Si(100)-(2×1) surface with every surface dimer terminated by one I per atom, etch step (*Si)2(*SiI)SiI + Br(g) → (*Si)2SiIBr + *SiI• (Br• breaking the Si-Si dimer bond), 1.18 nm² cell; r²SCAN+rVV10 (remark: not checked against measurements; includes the strain of a crowded layer; other bonds change too; without the halogen atom's spin-orbit coupling); ΔE_rxn (separated reactants → product, most favourable site found) 0.05 eV